Relaxed structures from a DFT study of O substituting for N at the Σ13 (510)[001] symmetric tilt grain boundary in rock-salt TiN

They can include metastable forms and reference structures, such as a clean host or a free molecule. Learned potentials proposed many of the starting structures, and made any amorphous part.

A periodic cell (N63OTi64), relaxed in r2SCAN:
128
Lattice="0 8.4644 8.4644 8.4644 0 8.4644 8.4644 8.4644 0" pbc="T T T"
Ti 0.009 0.007 0.009
Ti 4.223 4.226 0.01
O 2.116 2.117 2.118
N 4.223 4.224 2.118
Ti 6.346 4.237 2.118
Ti 4.239 6.345 2.117
N 6.348 6.349 2.118
Ti 8.456 6.352 2.118
Ti 6.349 8.461 2.117
N 8.472 8.473 2.117
Ti 4.223 0.007 4.226
N 4.224 2.116 4.225
Ti 6.342 2.117 4.24
Ti 0.008 4.225 4.226
N 2.115 4.225 4.226
Ti 4.223 4.226 4.226
N 6.349 4.233 4.235
Ti 2.115 6.346 4.241
N 4.233 6.349 4.235
Ti 6.348 6.348 4.24
N 8.462 6.348 4.235
Ti 10.579 6.353 4.24
N 6.347 8.464 4.235
Ti 8.473 8.471 4.225
N 10.579 8.472 4.226
Ti 6.35 10.582 4.239
N 8.472 10.58 4.225
Ti 10.582 10.58 4.323
Ti 4.237 2.117 6.344
N 6.348 2.116 6.35
Ti 2.116 4.238 6.347
Ti 6.347 4.238 6.349
N 8.463 4.233 6.349
N 2.115 6.349 6.35
Ti 4.238 6.348 6.35
N 6.348 6.349 6.35
Ti 8.457 6.349 6.349
N 10.58 6.349 6.35
N 4.232 8.464 6.349
Ti 10.579 8.459 6.344
N 6.348 10.581 6.35
Ti 8.458 10.58 6.346
Ti 8.459 2.115 6.356
N 4.233 4.234 6.351
Ti 10.58 4.239 6.356
Ti 2.115 8.459 6.353
Ti 6.348 8.459 6.35
N 8.463 8.464 6.351
N 12.697 8.464 6.351
Ti 4.237 10.582 6.353
N 10.579 10.581 6.36
N 8.463 12.698 6.35
Ti 10.579 10.582 8.443
Ti 6.353 2.116 8.46
N 8.471 2.116 8.474
N 6.346 4.233 8.465
Ti 8.473 4.225 8.474
N 10.58 4.225 8.473
N 4.233 6.348 8.465
Ti 6.347 6.349 8.459
N 8.462 6.35 8.465
Ti 10.58 6.343 8.459
N 12.697 6.349 8.465
Ti 2.115 6.351 8.459
N 2.116 8.472 8.474
Ti 4.223 8.472 8.473
N 6.348 8.464 8.465
Ti 8.473 8.472 8.475
N 10.58 8.464 8.465
Ti 12.687 8.471 8.474
N 14.811 8.464 8.465
N 4.223 10.581 8.474
Ti 6.345 10.58 8.46
N 8.463 10.581 8.465
N 12.697 10.581 8.465
N 6.348 12.698 8.465
Ti 8.473 12.69 8.474
N 10.58 12.697 8.465
Ti 12.687 12.69 8.474
N 8.463 14.812 8.465
Ti 6.353 4.236 10.583
N 8.472 4.225 10.582
Ti 10.578 4.321 10.58
N 6.348 6.348 10.582
Ti 8.455 6.343 10.582
Ti 4.24 6.354 10.582
N 10.58 6.359 10.582
Ti 10.581 8.444 10.582
N 4.223 8.472 10.582
Ti 6.342 8.461 10.581
N 8.463 8.463 10.582
N 12.696 8.464 10.582
Ti 4.324 10.579 10.583
N 6.359 10.581 10.582
Ti 8.441 10.581 10.581
N 10.58 10.581 10.582
Ti 12.718 10.581 10.583
N 14.801 10.58 10.582
Ti 16.836 10.583 10.581
N 8.463 12.698 10.582
Ti 10.578 12.717 10.581
N 12.696 12.698 10.582
N 10.58 14.803 10.581
Ti 10.582 16.841 10.584
N 8.462 6.349 12.699
N 6.349 8.464 12.699
Ti 8.473 8.472 12.689
N 10.579 8.464 12.699
Ti 12.687 8.471 12.69
N 8.463 10.581 12.699
Ti 10.581 10.58 12.72
N 12.697 10.581 12.699
Ti 8.473 12.69 12.69
N 10.58 12.697 12.699
Ti 12.687 12.69 12.689
N 14.811 12.698 12.699
N 12.697 14.812 12.699
Ti 14.812 14.812 12.704
N 8.462 8.464 14.813
N 10.58 10.581 14.804
N 12.697 12.698 14.813
Ti 14.812 12.702 14.814
Ti 12.702 14.812 14.814
N 14.812 14.813 14.814
Ti 16.922 14.814 14.814
Ti 14.812 16.924 14.815
Ti 10.578 10.582 16.841
Ti 14.812 14.813 16.924

A periodic cell (N115OTi116), relaxed in r2SCAN with the first 24 atoms held:
232
Lattice="8.4644 0 0 4.2322 10.79 0 0 0 26.5496" pbc="T T T"
Ti 3.174 7.291 0.966
Ti 7.406 7.291 0.966
N 5.29 7.419 0.962
N 9.522 7.419 0.962
N 3.174 5.311 1.123
N 7.406 5.311 1.123
Ti 5.29 5.276 1.252
Ti 9.522 5.276 1.252
N 5.29 3.239 1.567
N 9.522 3.239 1.567
Ti 3.174 3.274 1.737
Ti 7.406 3.274 1.737
Ti 5.29 3.274 24.813
Ti 9.522 3.274 24.813
N 3.174 3.239 24.982
N 7.406 3.239 24.982
Ti 3.174 5.276 25.298
Ti 7.406 5.276 25.298
N 5.29 5.311 25.427
N 9.522 5.311 25.427
Ti 5.29 7.291 25.583
Ti 9.522 7.291 25.583
N 3.174 7.419 25.588
N 7.406 7.419 25.588
N 3.173 1.221 2.018
N 7.408 1.222 2.018
Ti 1.057 1.256 2.188
Ti 5.29 1.254 2.188
N 5.291 10.002 2.5
N 9.523 10.002 2.494
Ti 7.406 10.06 2.611
Ti 11.64 10.06 2.611
N 3.175 7.919 2.922
N 7.406 7.919 2.922
Ti 5.29 7.973 2.872
Ti 9.523 7.973 2.874
Ti 3.175 5.8 3.336
N 5.29 5.798 3.285
Ti 7.405 5.8 3.336
N 9.522 5.797 3.285
N 3.174 3.725 3.696
Ti 5.29 3.741 3.734
N 7.406 3.724 3.696
Ti 9.522 3.741 3.734
N 1.058 1.657 4.132
N 5.29 1.657 4.133
Ti 3.174 1.675 4.165
Ti 7.406 1.674 4.165
Ti 5.29 10.371 4.616
N 7.406 10.382 4.577
Ti 9.522 10.367 4.604
N 11.638 10.382 4.577
N 5.29 8.306 4.998
Ti 7.406 8.294 4.958
N 9.523 8.306 4.998
Ti 11.639 8.294 4.958
N 3.175 6.229 5.409
Ti 5.29 6.223 5.355
N 7.406 6.229 5.409
Ti 9.522 6.224 5.358
Ti 3.175 4.147 5.772
Ti 7.405 4.147 5.773
N 5.29 4.158 5.813
N 9.523 4.159 5.812
Ti 1.057 2.084 6.189
N 3.174 2.081 6.23
Ti 5.291 2.08 6.19
N 7.407 2.082 6.229
N 1.058 0.001 6.646
N 5.29 -0.001 6.636
Ti 7.414 10.787 6.645
Ti 11.63 10.787 6.646
N 7.407 8.709 7.049
N 11.638 8.709 7.049
Ti 5.29 8.703 7.091
Ti 9.523 8.711 7.085
N 5.29 6.632 7.461
N 9.522 6.634 7.459
Ti 3.173 6.654 7.504
Ti 7.409 6.655 7.504
N 3.175 4.564 7.865
Ti 5.289 4.574 7.902
N 7.405 4.564 7.866
Ti 9.524 4.564 7.897
N 1.058 2.483 8.279
Ti 3.165 2.49 8.319
N 5.29 2.49 8.273
Ti 7.415 2.489 8.318
Ti 1.058 0.421 8.648
N 3.176 0.412 8.705
Ti 5.29 0.424 8.668
N 7.405 0.412 8.705
Ti 7.396 9.129 9.118
N 9.523 9.119 9.145
Ti 11.65 9.129 9.118
N 5.29 9.135 9.153
Ti 5.291 7.045 9.551
Ti 9.522 7.015 9.55
N 3.175 7.065 9.582
N 7.406 7.065 9.582
Ti 3.181 4.977 9.937
Ti 7.4 4.976 9.937
N 5.29 4.996 9.989
N 9.523 4.996 9.991
N 3.167 2.858 10.357
Ti 5.292 2.868 10.386
N 7.414 2.857 10.357
Ti 9.521 2.965 10.376
Ti 3.27 0.734 10.669
Ti 7.309 0.735 10.67
O 1.058 0.796 10.738
N 5.29 0.789 10.791
Ti 5.291 9.462 11.114
Ti 9.522 9.511 11.092
N 7.392 9.583 11.276
N 11.652 9.584 11.277
Ti 3.161 7.515 11.539
Ti 7.42 7.515 11.539
N 9.522 7.546 11.718
N 5.29 7.556 11.714
Ti 5.29 5.528 12.044
Ti 9.522 5.516 12.059
N 3.173 5.471 12.155
N 7.408 5.471 12.155
N 9.523 3.339 12.312
N 5.29 3.375 12.311
Ti 3.179 3.49 12.312
Ti 7.402 3.49 12.312
N 3.176 3.371 14.239
N 7.404 3.371 14.239
Ti 5.29 3.498 14.242
Ti 9.523 3.489 14.239
N 5.29 5.479 14.394
N 9.522 5.476 14.391
Ti 3.173 5.515 14.517
Ti 7.408 5.515 14.517
N 3.175 7.55 14.841
N 7.406 7.55 14.841
Ti 5.29 7.516 15.011
Ti 9.522 7.516 15.009
N 5.29 9.568 15.291
N 9.522 9.567 15.292
Ti 7.407 9.535 15.461
Ti 11.639 9.535 15.461
N 3.174 0.789 15.769
N 7.405 0.789 15.77
Ti 1.058 0.731 15.883
Ti 5.29 0.731 15.885
Ti 3.175 2.818 16.148
Ti 7.405 2.818 16.148
N 5.29 2.872 16.197
N 9.522 2.872 16.197
N 3.174 4.993 16.558
Ti 5.29 4.992 16.61
N 7.406 4.993 16.558
Ti 9.522 4.99 16.606
Ti 3.174 7.05 17.006
Ti 7.406 7.05 17.006
N 5.29 7.065 16.969
N 9.523 7.064 16.968
Ti 5.29 9.114 17.44
N 7.406 9.134 17.406
Ti 9.522 9.114 17.44
N 11.638 9.134 17.406
N 1.058 0.408 17.848
N 5.29 0.408 17.848
Ti 3.174 0.421 17.879
Ti 7.407 0.421 17.879
Ti 1.058 2.498 18.233
Ti 5.29 2.498 18.234
N 3.173 2.484 18.27
N 7.406 2.484 18.27
Ti 3.173 4.568 18.634
Ti 7.407 4.568 18.634
N 5.29 4.564 18.681
N 9.522 4.564 18.68
Ti 5.29 6.645 19.046
Ti 9.523 6.646 19.046
N 3.174 6.633 19.09
N 7.406 6.633 19.09
N 5.29 8.707 19.504
Ti 7.406 8.71 19.464
N 9.522 8.707 19.504
Ti 11.638 8.71 19.464
Ti 1.058 0 19.912
N 3.174 0 19.912
Ti 5.29 -0.001 19.912
N 7.406 0 19.912
N 1.058 2.082 20.319
N 5.29 2.082 20.319
Ti 3.174 2.08 20.358
Ti 7.406 2.08 20.358
N 3.174 4.157 20.733
N 7.406 4.157 20.733
Ti 5.29 4.145 20.777
Ti 9.522 4.145 20.777
N 5.29 6.226 21.141
N 9.523 6.226 21.14
Ti 3.174 6.221 21.189
Ti 7.406 6.221 21.19
Ti 5.29 8.292 21.59
N 7.407 8.305 21.553
Ti 9.523 8.292 21.59
N 11.639 8.305 21.553
Ti 7.406 10.368 21.944
Ti 11.638 10.368 21.944
N 5.29 10.382 21.975
N 9.522 10.382 21.975
Ti 1.058 1.676 22.383
N 3.174 1.656 22.416
Ti 5.29 1.676 22.383
N 7.406 1.656 22.416
Ti 3.174 3.74 22.816
Ti 7.406 3.74 22.816
N 5.29 3.724 22.854
N 9.522 3.724 22.854
Ti 5.29 5.799 23.212
Ti 9.522 5.799 23.212
N 3.174 5.798 23.264
N 7.406 5.798 23.264
N 5.29 7.918 23.627
N 9.522 7.918 23.627
Ti 3.175 7.971 23.678
Ti 7.406 7.971 23.678
Ti 5.29 10.059 23.938
Ti 9.522 10.059 23.938
N 7.407 10.001 24.055
N 11.639 10.001 24.055
Ti 3.173 1.255 24.361
Ti 7.406 1.255 24.361
N 1.058 1.222 24.531
N 5.29 1.222 24.531

A periodic cell (N115OTi116), relaxed in r2SCAN with the first 24 atoms held:
232
Lattice="8.4644 0 0 4.2322 10.79 0 0 0 26.5496" pbc="T T T"
Ti 3.174 7.291 0.966
Ti 7.406 7.291 0.966
N 5.29 7.419 0.962
N 9.522 7.419 0.962
N 3.174 5.311 1.123
N 7.406 5.311 1.123
Ti 5.29 5.276 1.252
Ti 9.522 5.276 1.252
N 5.29 3.239 1.567
N 9.522 3.239 1.567
Ti 3.174 3.274 1.737
Ti 7.406 3.274 1.737
Ti 5.29 3.274 24.813
Ti 9.522 3.274 24.813
N 3.174 3.239 24.982
N 7.406 3.239 24.982
Ti 3.174 5.276 25.298
Ti 7.406 5.276 25.298
N 5.29 5.311 25.427
N 9.522 5.311 25.427
Ti 5.29 7.291 25.583
Ti 9.522 7.291 25.583
N 3.174 7.419 25.588
N 7.406 7.419 25.588
N 3.173 1.224 2.019
N 7.408 1.224 2.019
Ti 1.057 1.258 2.188
Ti 5.29 1.257 2.189
N 5.291 10.004 2.497
N 9.523 10.003 2.496
Ti 7.407 10.063 2.615
Ti 11.639 10.063 2.615
N 3.174 7.92 2.922
N 7.407 7.92 2.922
Ti 5.29 7.971 2.873
Ti 9.523 7.972 2.872
Ti 3.173 5.801 3.339
N 5.29 5.799 3.285
Ti 7.408 5.801 3.339
N 9.522 5.801 3.287
N 3.173 3.727 3.697
Ti 5.29 3.743 3.737
N 7.406 3.727 3.697
Ti 9.522 3.743 3.732
N 1.058 1.661 4.142
N 5.29 1.66 4.137
Ti 3.174 1.678 4.165
Ti 7.407 1.678 4.165
Ti 5.29 10.371 4.606
N 7.406 10.385 4.578
Ti 9.522 10.373 4.608
N 11.639 10.385 4.578
N 5.291 8.31 4.999
Ti 7.405 8.297 4.961
N 9.523 8.309 4.998
Ti 11.64 8.297 4.961
N 3.175 6.23 5.41
Ti 5.29 6.227 5.359
N 7.406 6.23 5.41
Ti 9.523 6.226 5.362
Ti 3.172 4.148 5.773
Ti 7.408 4.148 5.772
N 5.29 4.162 5.818
N 9.523 4.162 5.818
Ti 1.058 2.089 6.217
N 3.175 2.087 6.231
Ti 5.29 2.085 6.195
N 7.405 2.087 6.232
N 1.058 0.004 6.641
Ti 3.174 0.006 6.637
N 5.29 0.003 6.64
Ti 7.407 0.006 6.636
N 7.406 8.713 7.048
N 11.639 8.713 7.048
Ti 5.29 8.717 7.089
Ti 9.523 8.712 7.089
Ti 3.179 6.649 7.507
N 5.29 6.64 7.462
Ti 7.402 6.649 7.507
N 9.522 6.639 7.464
N 3.174 4.57 7.871
Ti 5.291 4.578 7.911
N 7.407 4.57 7.871
Ti 9.522 4.581 7.917
N 1.058 2.492 8.286
Ti 3.18 2.505 8.322
N 5.29 2.49 8.275
Ti 7.4 2.505 8.322
Ti 1.058 0.424 8.68
N 3.175 0.414 8.704
Ti 5.291 0.422 8.672
N 7.406 0.414 8.703
N 5.29 9.139 9.147
Ti 7.41 9.121 9.112
N 9.522 9.139 9.145
Ti 11.635 9.12 9.112
Ti 5.291 7.054 9.545
Ti 9.523 7.057 9.546
N 3.176 7.072 9.584
N 7.406 7.073 9.584
Ti 3.159 4.999 9.949
Ti 7.422 4.999 9.949
N 5.291 5.006 9.99
N 9.523 4.996 10.014
Ti 9.522 2.797 10.333
Ti 5.29 2.826 10.37
N 3.168 2.879 10.365
N 7.413 2.88 10.365
Ti 3.177 0.739 10.671
Ti 7.403 0.738 10.671
N 1.058 0.807 10.809
N 5.29 0.795 10.779
Ti 9.523 9.537 11.092
Ti 5.291 9.553 11.091
N 7.406 9.576 11.259
N 11.638 9.576 11.259
Ti 3.194 7.523 11.544
Ti 7.388 7.523 11.544
N 5.29 7.568 11.715
N 9.522 7.555 11.718
Ti 5.29 5.53 12.043
Ti 9.523 5.573 12.05
N 3.172 5.487 12.162
N 7.41 5.486 12.162
N 5.291 3.381 12.306
O 9.523 3.409 12.291
Ti 3.271 3.504 12.302
Ti 7.31 3.504 12.302
N 3.161 3.343 14.218
N 7.419 3.344 14.218
Ti 5.291 3.493 14.259
Ti 9.523 3.472 14.262
N 5.29 5.474 14.401
N 9.522 5.46 14.386
Ti 3.167 5.506 14.503
Ti 7.415 5.506 14.503
N 3.174 7.544 14.841
N 7.407 7.544 14.84
Ti 5.29 7.51 15.006
Ti 9.522 7.508 15.006
N 5.29 9.561 15.289
N 9.522 9.561 15.288
Ti 7.408 9.531 15.459
Ti 11.637 9.531 15.459
N 3.175 0.783 15.767
N 7.404 0.783 15.767
Ti 1.058 0.723 15.876
Ti 5.29 0.723 15.883
Ti 3.177 2.816 16.145
Ti 7.403 2.816 16.145
N 5.29 2.867 16.2
N 9.522 2.876 16.185
N 3.174 4.987 16.555
Ti 5.29 4.991 16.61
N 7.406 4.987 16.555
Ti 9.522 4.989 16.598
Ti 3.177 7.042 17.001
Ti 7.403 7.042 17.001
N 5.29 7.061 16.967
N 9.523 7.061 16.966
Ti 5.29 9.109 17.437
N 7.407 9.128 17.404
Ti 9.522 9.11 17.437
N 11.638 9.128 17.404
N 1.058 0.405 17.844
N 5.291 0.404 17.846
Ti 3.172 0.417 17.877
Ti 7.408 0.417 17.877
Ti 1.057 2.497 18.219
Ti 5.29 2.494 18.229
N 3.175 2.48 18.269
N 7.405 2.48 18.269
Ti 3.172 4.563 18.635
Ti 7.408 4.563 18.635
N 5.29 4.56 18.679
N 9.522 4.561 18.677
Ti 5.29 6.641 19.043
Ti 9.523 6.64 19.043
N 3.174 6.629 19.087
N 7.406 6.629 19.087
N 5.29 8.704 19.501
Ti 7.407 8.707 19.462
N 9.522 8.703 19.501
Ti 11.638 8.707 19.462
Ti 5.29 10.788 19.909
N 7.406 10.786 19.909
Ti 9.522 10.787 19.909
N 11.638 10.786 19.909
N 1.058 2.08 20.314
N 5.29 2.079 20.316
Ti 3.173 2.075 20.358
Ti 7.408 2.075 20.358
N 3.174 4.154 20.731
N 7.407 4.154 20.731
Ti 5.29 4.142 20.773
Ti 9.522 4.141 20.777
N 5.29 6.223 21.139
N 9.523 6.223 21.138
Ti 3.174 6.22 21.188
Ti 7.406 6.22 21.189
Ti 5.29 8.289 21.588
N 7.407 8.303 21.552
Ti 9.523 8.29 21.588
N 11.639 8.303 21.552
Ti 7.406 10.365 21.94
Ti 11.639 10.365 21.94
N 5.29 10.38 21.973
N 9.522 10.38 21.974
Ti 1.058 1.674 22.384
N 3.174 1.654 22.414
Ti 5.29 1.675 22.382
N 7.406 1.654 22.414
Ti 3.173 3.739 22.812
Ti 7.407 3.739 22.812
N 5.29 3.723 22.854
N 9.522 3.723 22.854
Ti 5.29 5.797 23.212
Ti 9.522 5.798 23.211
N 3.174 5.796 23.264
N 7.406 5.796 23.264
N 5.29 7.916 23.626
N 9.522 7.916 23.626
Ti 3.174 7.97 23.676
Ti 7.407 7.971 23.676
Ti 5.29 10.058 23.936
Ti 9.522 10.058 23.936
N 7.407 10 24.053
N 11.639 10 24.053
Ti 3.173 1.254 24.36
Ti 7.406 1.254 24.359
N 1.058 1.221 24.531
N 5.29 1.221 24.53

A periodic cell (N115OTi116), relaxed in r2SCAN with the first 24 atoms held:
232
Lattice="8.4644 0 0 4.2322 10.79 0 0 0 26.5496" pbc="T T T"
Ti 3.174 7.291 0.966
Ti 7.406 7.291 0.966
N 5.29 7.419 0.962
N 9.522 7.419 0.962
N 3.174 5.311 1.123
N 7.406 5.311 1.123
Ti 5.29 5.276 1.252
Ti 9.522 5.276 1.252
N 5.29 3.239 1.567
N 9.522 3.239 1.567
Ti 3.174 3.274 1.737
Ti 7.406 3.274 1.737
Ti 5.29 3.274 24.813
Ti 9.522 3.274 24.813
N 3.174 3.239 24.982
N 7.406 3.239 24.982
Ti 3.174 5.276 25.298
Ti 7.406 5.276 25.298
N 5.29 5.311 25.427
N 9.522 5.311 25.427
Ti 5.29 7.291 25.583
Ti 9.522 7.291 25.583
N 3.174 7.419 25.588
N 7.406 7.419 25.588
N 3.175 1.223 2.016
N 7.406 1.223 2.016
Ti 1.058 1.255 2.186
Ti 5.29 1.256 2.187
N 5.291 10.002 2.492
N 9.523 10.002 2.494
Ti 7.408 10.061 2.61
Ti 11.638 10.061 2.61
N 3.174 7.918 2.922
N 7.407 7.918 2.922
Ti 5.29 7.974 2.872
Ti 9.522 7.971 2.869
Ti 3.173 5.8 3.337
N 5.29 5.799 3.283
Ti 7.407 5.8 3.337
N 9.522 5.8 3.289
N 3.174 3.726 3.694
Ti 5.29 3.741 3.732
N 7.406 3.726 3.694
Ti 9.522 3.74 3.728
N 1.058 1.657 4.132
N 5.29 1.656 4.132
Ti 3.173 1.678 4.165
Ti 7.408 1.678 4.165
Ti 5.29 10.37 4.603
N 7.406 10.383 4.574
Ti 9.523 10.368 4.604
N 11.638 10.383 4.573
N 5.291 8.308 4.995
Ti 7.408 8.293 4.957
N 9.523 8.308 4.994
Ti 11.637 8.293 4.957
N 3.175 6.228 5.408
Ti 5.29 6.223 5.352
N 7.405 6.228 5.408
Ti 9.523 6.228 5.372
Ti 3.174 4.148 5.766
Ti 7.407 4.148 5.766
N 5.29 4.158 5.816
N 9.522 4.157 5.814
Ti 1.058 2.079 6.188
N 3.174 2.086 6.228
Ti 5.29 2.08 6.192
N 7.407 2.086 6.228
N 1.058 0.003 6.634
Ti 3.172 0.002 6.637
N 5.29 0.004 6.633
Ti 7.409 0.002 6.637
N 7.406 8.709 7.045
N 11.639 8.709 7.046
Ti 5.291 8.718 7.08
Ti 9.522 8.723 7.084
Ti 3.182 6.644 7.503
N 5.29 6.636 7.456
Ti 7.399 6.645 7.504
N 9.523 6.638 7.46
N 3.175 4.566 7.866
Ti 5.29 4.567 7.915
N 7.405 4.566 7.865
Ti 9.522 4.565 7.921
N 1.058 2.483 8.275
Ti 3.176 2.506 8.31
N 5.29 2.486 8.276
Ti 7.404 2.505 8.311
Ti 1.057 0.429 8.661
N 3.173 0.412 8.698
Ti 5.291 0.423 8.665
N 7.408 0.412 8.697
N 5.29 9.141 9.137
Ti 7.419 9.111 9.115
N 9.522 9.138 9.145
Ti 11.626 9.112 9.116
Ti 9.523 7.048 9.499
Ti 5.29 7.054 9.541
N 3.177 7.068 9.58
N 7.404 7.068 9.581
Ti 3.158 5.003 9.941
Ti 7.422 5.003 9.941
N 5.291 4.991 9.983
N 9.523 4.992 9.989
N 3.174 2.879 10.349
N 7.406 2.879 10.349
Ti 5.29 2.8 10.396
Ti 9.522 2.819 10.399
Ti 3.161 0.731 10.66
Ti 7.418 0.731 10.66
N 1.058 0.797 10.784
N 5.29 0.792 10.792
Ti 5.291 9.564 11.078
Ti 9.522 9.614 11.068
N 7.418 9.558 11.277
N 11.626 9.558 11.277
Ti 3.275 7.512 11.54
Ti 7.306 7.512 11.539
O 9.522 7.542 11.665
N 5.29 7.555 11.707
Ti 9.522 5.439 12.022
Ti 5.29 5.484 12.023
N 3.169 5.495 12.155
N 7.412 5.495 12.154
N 5.291 3.364 12.311
N 9.523 3.371 12.31
Ti 3.187 3.504 12.305
Ti 7.394 3.504 12.306
N 3.174 3.37 14.236
N 7.406 3.37 14.236
Ti 5.29 3.497 14.245
Ti 9.522 3.496 14.244
N 5.29 5.475 14.4
N 9.522 5.48 14.396
Ti 3.168 5.518 14.517
Ti 7.413 5.518 14.518
N 3.172 7.551 14.842
N 7.409 7.551 14.842
Ti 5.29 7.514 15.015
Ti 9.522 7.512 15.037
N 5.29 9.566 15.294
N 9.522 9.565 15.294
Ti 7.407 9.532 15.465
Ti 11.638 9.532 15.465
N 3.173 0.787 15.77
N 7.405 0.787 15.77
Ti 1.058 0.727 15.888
Ti 5.29 0.728 15.887
Ti 3.175 2.818 16.146
Ti 7.405 2.818 16.146
N 5.29 2.87 16.197
N 9.522 2.869 16.197
N 3.174 4.991 16.559
Ti 5.29 4.989 16.612
N 7.406 4.991 16.559
Ti 9.522 4.986 16.609
Ti 3.178 7.046 17.01
Ti 7.402 7.046 17.01
N 5.29 7.064 16.973
N 9.522 7.062 16.98
Ti 5.29 9.113 17.444
N 7.406 9.132 17.41
Ti 9.522 9.117 17.447
N 11.638 9.132 17.41
N 1.058 0.407 17.851
Ti 3.174 0.421 17.882
N 5.29 0.408 17.851
Ti 7.406 0.421 17.882
Ti 1.057 2.495 18.234
Ti 5.29 2.495 18.234
N 3.173 2.484 18.271
N 7.406 2.484 18.271
Ti 3.173 4.566 18.636
Ti 7.407 4.566 18.636
N 5.29 4.562 18.683
N 9.522 4.562 18.683
Ti 5.29 6.643 19.048
Ti 9.522 6.644 19.05
N 3.174 6.631 19.093
N 7.406 6.631 19.093
N 5.29 8.706 19.507
Ti 7.406 8.709 19.467
N 9.522 8.706 19.508
Ti 11.638 8.709 19.467
Ti 5.29 10.789 19.913
N 7.406 10.789 19.914
Ti 9.522 10.788 19.913
N 11.638 10.789 19.914
N 1.058 2.081 20.32
N 5.29 2.081 20.32
Ti 3.174 2.079 20.361
Ti 7.406 2.079 20.361
N 3.174 4.156 20.734
N 7.406 4.156 20.734
Ti 5.29 4.144 20.777
Ti 9.522 4.143 20.778
N 5.29 6.225 21.142
N 9.523 6.225 21.143
Ti 3.174 6.22 21.192
Ti 7.406 6.22 21.192
Ti 5.291 8.291 21.592
N 7.407 8.305 21.555
Ti 9.522 8.291 21.592
N 11.639 8.305 21.555
Ti 7.406 10.367 21.945
Ti 11.638 10.367 21.946
N 5.29 10.381 21.977
N 9.522 10.381 21.977
Ti 1.058 1.675 22.384
N 3.174 1.655 22.418
Ti 5.29 1.675 22.385
N 7.406 1.655 22.418
Ti 3.174 3.739 22.817
Ti 7.406 3.739 22.817
N 5.29 3.724 22.854
N 9.522 3.724 22.854
Ti 5.29 5.798 23.213
Ti 9.522 5.798 23.213
N 3.174 5.797 23.266
N 7.406 5.797 23.266
N 5.29 7.917 23.628
N 9.522 7.917 23.628
Ti 3.174 7.972 23.678
Ti 7.407 7.972 23.678
Ti 5.29 10.059 23.94
Ti 9.522 10.059 23.94
N 7.407 10.001 24.057
N 11.639 10.001 24.057
Ti 3.173 1.255 24.363
Ti 7.406 1.255 24.363
N 1.058 1.222 24.533
N 5.29 1.222 24.533
